{"compound": "gaseous MoF4(NH2)", "system": "name: amidotetrafluoromolybdenum", "method": "binary-encounter-Bethe (BEB) theory on Hartree-Fock orbitals with an ωB97M-V threshold", "remark": "not checked against measurements", "k_ion (Maxwellian electrons, k_BT = 2 eV) [m³/s]": 5e-17, "k_ion (Maxwellian electrons, k_BT = 3 eV) [m³/s]": 5.3e-16}
{"compound": "gaseous ZnMe2(SMe2)", "system": "name: (dimethyl sulfide)dimethylzinc", "method": "binary-encounter-Bethe (BEB) theory on G0W0 levels//ωB97X-D3(BJ)", "remark": "not checked against measurements", "k_ion (Maxwellian electrons, k_BT = 2 eV) [m³/s]": 6.3e-16, "k_ion (Maxwellian electrons, k_BT = 3 eV) [m³/s]": 4.6e-15, "k_ion (Maxwellian electrons, k_BT = 5 eV) [m³/s]": 2.8e-14, "k_ion (Maxwellian electrons, k_BT = 10 eV) [m³/s]": 1.4e-13}